Computed values

At the DFT (r2SCAN) level, Ni$_{2}$PdZn$_{3}$ [No. 123] shows a reflectance (450 nm) of 45 %, a reflectance (550 nm) of 55 %, a reflectance (633 nm) of 61 % and a reflectance (650 nm) of 62 %. At the DFT (r2SCAN) level, BaCa$_{3}$Mg$_{8}$ [No. 160] shows a reflectance (450 nm) of 52 %, a reflectance (550 nm) of 76 %, a reflectance (633 nm) of 82 % and a reflectance (650 nm) of 82 %.